PBEsol + dilute-defect thermodynamics predicts that interstitial Al in Al2Ti (Cmmm) (Al-Al dumbbell on Al's site, oriented about ⟨100⟩, with the a axis shorter than b) (remark: not checked against measurements) has an effective formation energy at 300 °C in the stoichiometric crystal of 3.91 eV, an effective formation energy at 300 °C with 0.2 at.% excess Al of 3.54 eV and an effective formation energy at 300 °C with 0.2 at.% excess Ti of 4.28 eV.

RPBE + dilute-defect thermodynamics predicts that the Re_Al defect in Al₆Re (Cmcm, #63) (Wyckoff multiplicity 8, site symmetry ..m) (remark: not checked against measurements) has an effective formation energy at 300 °C in the stoichiometric crystal of 2.89 eV, an effective formation energy at 300 °C with 0.2 at.% excess Al of 4.06 eV and an effective formation energy at 300 °C with 0.2 at.% excess Re of 1.05 eV.

r2SCAN + dilute-defect thermodynamics predicts that Si on Ni's site paired with interstitial Ni in Ni2Si (Pnma) (lowest such form found) (remark: not checked against measurements) has an effective formation energy at 300 °C in the stoichiometric crystal of 4.27 eV, an effective formation energy at 300 °C with 0.2 at.% excess Ni of 4.85 eV and an effective formation energy at 300 °C with 0.2 at.% excess Si of 2.54 eV.

PBEsol + dilute-defect thermodynamics predicts that Rh vacancy in RhSi (P213) (remark: the same calculation in r2SCAN missed its lab check on diffusion in compounds) has an effective formation energy at 300 °C in the stoichiometric crystal of 1.32 eV, an effective formation energy at 300 °C with 0.2 at.% excess Rh of 2.31 eV and an effective formation energy at 300 °C with 0.2 at.% excess Si of 0.00 eV.

r2SCAN + dilute-defect thermodynamics predicts that Al vacancy in RuAl (Pm-3m) (remark: this method missed its lab check on diffusion in compounds; uses lower magnetic states in which it wasn't relaxed) has an effective formation energy at 300 °C in the stoichiometric crystal of 3.36 eV, an effective formation energy at 300 °C with 0.2 at.% excess Al of 3.84 eV and an effective formation energy at 300 °C with 0.2 at.% excess Ru of 2.88 eV.

PBEsol + dilute-defect thermodynamics gives the V_Al defect in Al₃Li (Pm3̄m, #221) (remark: the same calculation in r2SCAN missed its lab check on diffusion in compounds) an effective formation energy at 300 °C in the stoichiometric crystal of 0.97 eV, an effective formation energy at 300 °C with 0.2 at.% excess Al of 0.99 eV and an effective formation energy at 300 °C with 0.2 at.% excess Li of 0.96 eV.

RPBE + dilute-defect thermodynamics gives Ca vacancy in CaSi (Cmcm) (remark: the same calculation in r2SCAN missed its lab check on diffusion in compounds) an effective formation energy at 300 °C in the stoichiometric crystal of 1.23 eV, an effective formation energy at 300 °C with 0.2 at.% excess Ca of 2.46 eV and an effective formation energy at 300 °C with 0.2 at.% excess Si of 0.24 eV.

PBEsol + dilute-defect thermodynamics gives the V_Pd defect in PdSi (Pnma, #62) (remark: the same calculation in r2SCAN missed its lab check on diffusion in compounds) an effective formation energy at 300 °C in the stoichiometric crystal of 0.95 eV, an effective formation energy at 300 °C with 0.2 at.% excess Pd of 1.76 eV and an effective formation energy at 300 °C with 0.2 at.% excess Si of 0.12 eV.

PBEsol + dilute-defect thermodynamics predicts that Si on Ni's site paired with interstitial Ni in NiSi (Pnma) (lowest such form found) (remark: not checked against measurements) has an effective formation energy at 300 °C in the stoichiometric crystal of 2.88 eV, an effective formation energy at 300 °C with 0.2 at.% excess Ni of 3.75 eV and an effective formation energy at 300 °C with 0.2 at.% excess Si of 1.66 eV.

r2SCAN + dilute-defect thermodynamics predicts that Zr_Si–Si_i complex in ZrSi (Cmcm, #63) (most stable configuration found) (remark: not checked against measurements) has an effective formation energy at 300 °C in the stoichiometric crystal of 8.18 eV, an effective formation energy at 300 °C with 0.2 at.% excess Si of 9.83 eV and an effective formation energy at 300 °C with 0.2 at.% excess Zr of 5.91 eV.

RPBE + dilute-defect thermodynamics gives the Hf_Si defect in Hf₂Si (I4/mcm, #140) (remark: not checked against measurements) an effective formation energy at 300 °C in the stoichiometric crystal of 3.61 eV, an effective formation energy at 300 °C with 0.2 at.% excess Hf of -0.01 eV and an effective formation energy at 300 °C with 0.2 at.% excess Si of 6.06 eV.

PBEsol + dilute-defect thermodynamics predicts that Ni vacancy in Ni5Al3 (Cmmm) (site of multiplicity 4 and symmetry 2mm, with the a axis shorter than b) (remark: the same calculation in r2SCAN missed its lab check on diffusion in compounds) has an effective formation energy at 300 °C in the stoichiometric crystal of 1.00 eV, an effective formation energy at 300 °C with 0.2 at.% excess Al of 0.84 eV and an effective formation energy at 300 °C with 0.2 at.% excess Ni of 1.17 eV.

PBEsol + dilute-defect thermodynamics predicts that Al vacancy in Cu2Al3 (P-3m1) (site of multiplicity 2 and symmetry 3m.) (remark: the same calculation in r2SCAN missed its lab check on diffusion in compounds) has an effective formation energy at 300 °C in the stoichiometric crystal of 0.74 eV, an effective formation energy at 300 °C with 0.2 at.% excess Al of 0.76 eV and an effective formation energy at 300 °C with 0.2 at.% excess Cu of 0.72 eV.

RPBE + dilute-defect thermodynamics gives Mo_Si–Si_i complex in Mo₃Si (Pm3̄n, #223) (most stable configuration found) (remark: not checked against measurements) an effective formation energy at 300 °C in the stoichiometric crystal of 6.96 eV, an effective formation energy at 300 °C with 0.2 at.% excess Mo of 6.53 eV and an effective formation energy at 300 °C with 0.2 at.% excess Si of 7.39 eV.

PBEsol + dilute-defect thermodynamics predicts that interstitial Si in LaSi2 (I41/amd) (in an open site, not as a dumbbell, lowest such form found) (remark: not checked against measurements) has an effective formation energy at 300 °C in the stoichiometric crystal of 2.29 eV, an effective formation energy at 300 °C with 0.2 at.% excess La of 3.32 eV and an effective formation energy at 300 °C with 0.2 at.% excess Si of 1.91 eV.

r2SCAN + dilute-defect thermodynamics predicts that Zr_Al–Al_i complex in Al₃Zr (I4/mmm, #139) (most stable configuration found, D0_23 phase) (remark: not checked against measurements) has an effective formation energy at 300 °C in the stoichiometric crystal of 3.68 eV, an effective formation energy at 300 °C with 0.2 at.% excess Al of 5.26 eV and an effective formation energy at 300 °C with 0.2 at.% excess Zr of 2.45 eV.

r2SCAN + dilute-defect thermodynamics predicts that the Alᵢ defect in ScAl (Pm3̄m, #221) ((Al-Al)_Al dumbbell interstitial, ~⟨1-10⟩ orientation) (remark: not checked against measurements) has an effective formation energy at 300 °C in the stoichiometric crystal of 3.30 eV, an effective formation energy at 300 °C with 0.2 at.% excess Al of 2.73 eV and an effective formation energy at 300 °C with 0.2 at.% excess Sc of 3.70 eV.

RPBE + dilute-defect thermodynamics gives the Ti_Si defect in TiSi (Pnma, #62) (remark: not checked against measurements) an effective formation energy at 300 °C in the stoichiometric crystal of 3.18 eV, an effective formation energy at 300 °C with 0.2 at.% excess Si of 6.42 eV and an effective formation energy at 300 °C with 0.2 at.% excess Ti of 0.00 eV.

r2SCAN + dilute-defect thermodynamics gives Mo_Al–Al_i complex in Al₈Mo₃ (C2/m, #12) (energetically most favorable configuration among those sampled, cell setting with β = 101°) (remark: not checked against measurements; uses lower magnetic states in which it wasn't relaxed) an effective formation energy at 300 °C in the stoichiometric crystal of 5.67 eV, an effective formation energy at 300 °C with 0.2 at.% excess Al of 7.22 eV and an effective formation energy at 300 °C with 0.2 at.% excess Mo of 4.29 eV.

PBEsol + dilute-defect thermodynamics predicts that Si vacancy in Mo5Si3 (I4/mcm) (site of multiplicity 4 and symmetry 422) (remark: the same calculation in r2SCAN missed its lab check on diffusion in compounds) has an effective formation energy at 300 °C in the stoichiometric crystal of 1.68 eV, an effective formation energy at 300 °C with 0.2 at.% excess Mo of 0.85 eV and an effective formation energy at 300 °C with 0.2 at.% excess Si of 2.54 eV.

PBEsol + dilute-defect thermodynamics gives Pt on Al's site in Pt2Al3 (P-3m1) (site of multiplicity 2 and symmetry 3m.) (remark: not checked against measurements) an effective formation energy at 300 °C in the stoichiometric crystal of 2.56 eV, an effective formation energy at 300 °C with 0.2 at.% excess Al of 4.24 eV and an effective formation energy at 300 °C with 0.2 at.% excess Pt of 0.54 eV.

r2SCAN + dilute-defect thermodynamics gives the V_La defect in Al₂La (Fd3̄m, #227) (remark: this method missed its lab check on diffusion in compounds) an effective formation energy at 300 °C in the stoichiometric crystal of 1.37 eV, an effective formation energy at 300 °C with 0.2 at.% excess Al of 0.22 eV and an effective formation energy at 300 °C with 0.2 at.% excess La of 2.77 eV.

PBEsol + dilute-defect thermodynamics predicts that the Al_Cu defect in CuAl (C2/m, #12) (Wyckoff multiplicity 4, site symmetry m, lowest such form found, β = 125°) (remark: not checked against measurements) has an effective formation energy at 300 °C in the stoichiometric crystal of 0.58 eV, an effective formation energy at 300 °C with 0.2 at.% excess Al of -0.01 eV and an effective formation energy at 300 °C with 0.2 at.% excess Cu of 0.98 eV.

PBEsol + dilute-defect thermodynamics gives Al vacancy in Al5Mo (R-3c) (site of multiplicity 18 and symmetry .2) (remark: the same calculation in r2SCAN missed its lab check on diffusion in compounds) an effective formation energy at 300 °C in the stoichiometric crystal of 0.90 eV, an effective formation energy at 300 °C with 0.2 at.% excess Al of 1.05 eV and an effective formation energy at 300 °C with 0.2 at.% excess Mo of 0.53 eV.

PBEsol + dilute-defect thermodynamics predicts that Al on Ca's site in Al4Ca (I4/mmm) (remark: not checked against measurements) has an effective formation energy at 300 °C in the stoichiometric crystal of 0.51 eV, an effective formation energy at 300 °C with 0.2 at.% excess Al of 0.00 eV and an effective formation energy at 300 °C with 0.2 at.% excess Ca of 3.07 eV.

RPBE + dilute-defect thermodynamics predicts that the Alᵢ defect in PtAl (P2₁3, #198) (interstitial void site, not a split interstitial, lowest-energy configuration found) (remark: not checked against measurements) has an effective formation energy at 300 °C in the stoichiometric crystal of 4.71 eV, an effective formation energy at 300 °C with 0.2 at.% excess Al of 3.62 eV and an effective formation energy at 300 °C with 0.2 at.% excess Pt of 5.41 eV.

RPBE + dilute-defect thermodynamics gives the Ti_Si defect in TiSi₂ (Cmcm, #63) (Wyckoff multiplicity 4, site symmetry m2m, lowest such form found) (remark: not checked against measurements) an effective formation energy at 300 °C in the stoichiometric crystal of 2.12 eV, an effective formation energy at 300 °C with 0.2 at.% excess Si of 3.33 eV and an effective formation energy at 300 °C with 0.2 at.% excess Ti of -0.17 eV.

PBEsol + dilute-defect thermodynamics predicts that the Tiᵢ defect in Ti₅Si₃ (P6₃/mcm, #193) (interstitial void site, not a split interstitial, lowest-energy configuration found) (remark: not checked against measurements) has an effective formation energy at 300 °C in the stoichiometric crystal of 2.62 eV, an effective formation energy at 300 °C with 0.2 at.% excess Si of 3.49 eV and an effective formation energy at 300 °C with 0.2 at.% excess Ti of 2.08 eV.

PBEsol + dilute-defect thermodynamics gives the Taᵢ defect in Al₃Ta (I4/mmm, #139) (Al-site Ta-Al dumbbell with approximate ⟨001⟩ orientation, Strukturbericht D0_22) (remark: not checked against measurements) an effective formation energy at 300 °C in the stoichiometric crystal of 6.80 eV, an effective formation energy at 300 °C with 0.2 at.% excess Al of 8.09 eV and an effective formation energy at 300 °C with 0.2 at.% excess Ta of 5.83 eV.

RPBE + dilute-defect thermodynamics gives the V_Ni defect in NiAl (Pm3̄m, #221) (remark: the same calculation in r2SCAN missed its lab check on diffusion in compounds) an effective formation energy at 300 °C in the stoichiometric crystal of 0.61 eV, an effective formation energy at 300 °C with 0.2 at.% excess Al of 0.00 eV and an effective formation energy at 300 °C with 0.2 at.% excess Ni of 0.92 eV.

RPBE + dilute-defect thermodynamics gives the Al_Au defect in AuAl₂ (Fm3̄m, #225) (remark: not checked against measurements) an effective formation energy at 300 °C in the stoichiometric crystal of 1.17 eV, an effective formation energy at 300 °C with 0.2 at.% excess Al of 0.00 eV and an effective formation energy at 300 °C with 0.2 at.% excess Au of 2.33 eV.

PBEsol + dilute-defect thermodynamics gives the Si_Hf defect in HfSi (Pnma, #62) (most stable configuration found) (remark: not checked against measurements) an effective formation energy at 300 °C in the stoichiometric crystal of 3.01 eV, an effective formation energy at 300 °C with 0.2 at.% excess Hf of 7.70 eV and an effective formation energy at 300 °C with 0.2 at.% excess Si of 0.00 eV.